Computed values

| Crystal | Space group | System | Method | min. optical phonon freq. at Γ (imag. as negative) [cm^-1] |
|---|---|---|---|---|
| Zr2MoAu | Fm-3m | +3% biaxial strain in the (001) plane, other dimensions held | EAM (force field) | 83.00 |